{"compound": "MnSn2", "space_group": "I4/mcm", "method": "DFT (r2SCAN)", "ρ [g/cc]": 7.68, "energy relative to the most stable decomposition products [meV per atom]": 49, "cohesive energy (E_coh) [eV/atom]": 3.23, "N(E_F) [per eV per atom]": 0.36}